Computed values

A pair made of a La-for-Hf substitution and a W-for-Hf substitution in monoclinic hafnia (P21/c) (defect charge -2, electron spin 3/2, point symmetry ~C1) was studied in PBEsol on HSE06 geometries, where its net spin on all the Hf atoms equals 0.21 electrons, its net spin on all the La atoms equals 0.02 electrons, its net spin on all the O atoms equals 0.74 electrons and its net spin on all the W atoms equals 2.03 electrons.
A pair made of a N-for-O substitution and a N-for-O substitution in HZO (HfZrO4) (Pc) (polar orthorhombic, alternating Hf and Zr (001) layers, -1 charge state, spin 1/2, occupying the O site coordinated by 2 Hf and 1 Zr (average distance 2.11 Å) and the O site coordinated by 2 Hf and 2 Zr (average distance 2.19 Å), near-C1 point symmetry) was studied in HSE06 (remark: this charge is never the stable one), where its net spin on all the Hf atoms equals 0.00 electrons, its net spin on all the N atoms equals 0.88 electrons, its net spin on all the O atoms equals 0.13 electrons and its net spin on all the Zr atoms equals -0.01 electrons.
Within DD-PBE0 on HSE06 geometries, a pair made of a Si antisite on the Hf site and a Ti-for-Hf substitution in tetragonal hafnium silicate (HfSiO4) (I41/amd) (spin-1/2 center with charge -1, near-Cs symmetry) is found to have a net spin on all the Hf atoms of 0.00 electrons, a net spin on all the O atoms of 0.07 electrons, a net spin on all the Si atoms of 0.00 electrons and a net spin on all the Ti atoms of 0.92 electrons.
A pair made of a Hf-for-Zr substitution and a Ti-for-Zr substitution in monoclinic zirconium dioxide (P21/c) (q = -2, S = 1, approximate C1 symmetry) was studied in DD-PBE0 on HSE06 geometries, where its net spin on all the Hf atoms equals 0.01 electrons, its net spin on all the O atoms equals 0.27 electrons, its net spin on all the Ti atoms equals 1.55 electrons and its net spin on all the Zr atoms equals 0.16 electrons.